DFT results

- Cd<sub>3</sub>Zn<sub>2</sub>SSe<sub>4</sub> [R3m]: HSE06 hybrid DFT formation enthalpy -0.79 eV/atom
- cesium copper sulfide (CsCuS) [Cmcm]: r²SCAN+SOC (remark: doubtful: it includes the strain energy of another functional's geometry) formation enthalpy -0.92 eV/atom
- ZrMn<sub>6</sub>AlSn<sub>5</sub> intermetallic [P-6m2]: DFT (PBEsol) formation enthalpy -0.17 eV/atom
- NiZrGeAs [P4/nmm]: GAM (remark: doubtful: it includes the strain energy of another functional's geometry) formation enthalpy -0.50 eV/atom
- ZrRhGa intermetallic [P-62m]: DFT (PBEsol) formation enthalpy -0.86 eV/atom
- hafnium tungsten palladium silicide (Hf<sub>3</sub>WPd<sub>4</sub>Si<sub>4</sub>) [Pm]: DFT (PBEsol) formation enthalpy -0.83 eV/atom
- YZr<sub>4</sub>Ru<sub>5</sub> intermetallic [P4/mmm]: BEEF-vdW (remark: doubtful: it includes the strain energy of another functional's geometry) formation enthalpy -0.63 eV/atom
- barium tin niobium oxide (BaSnNb<sub>2</sub>O<sub>8</sub>) [C2/m]: r2SCAN meta-GGA formation enthalpy -2.69 eV/atom
- Au2Ag3 [C2/m]: r²SCAN+SOC (remark: doubtful: it includes the strain energy of another functional's geometry) formation enthalpy -0.07 eV/atom
- titanium platinum selenide (TiPt<sub>3</sub>Se<sub>8</sub>) [P2/m]: r²SCAN-L (remark: doubtful: it includes the strain energy of another functional's geometry) formation enthalpy -0.57 eV/atom
- NbWNi2Ge2 [Pmn21]: WC (remark: doubtful: it includes the strain energy of another functional's geometry) formation enthalpy -0.30 eV/atom
- zirconium tantalum germanide (Zr<sub>2</sub>TaGe<sub>6</sub>) [C222]: MS-B86bl (remark: doubtful: it includes the strain energy of another functional's geometry) formation enthalpy -0.51 eV/atom